Calculated properties

At the DFT (PBEsol) level, Ti2ZrNi [P4/mmm] shows a formation energy of -0.2 eV per atom.